Calculated properties

1. CuPt-ordered GaAs0.5P0.5 [#160]: r2SCAN net magnetization 0.00 Bohr magnetons per atom
2. CaTiO2 [P-6m2]: r²SCAN+U net magnetization 0.00 Bohr magnetons per atom
3. Na2TiOS2 [P21/c]: r²SCAN+rVV10 net magnetization 0.00 Bohr magnetons per atom
4. MgTiSb2O8 [#71]: r2SCAN net magnetization 0.00 Bohr magnetons per atom
5. YMnFe4 [#216]: r2SCAN net magnetization 2.23 Bohr magnetons per atom
6. ThPtHg [#187]: r²SCAN+rVV10 net magnetization 0.00 Bohr magnetons per atom
7. Ga3Al6Sb5As4 [#44]: r²SCAN+rVV10 net magnetization 0.00 Bohr magnetons per atom
8. ordered Mg0.5Zn0.5O [#156]: r2SCAN net magnetization 0.00 Bohr magnetons per atom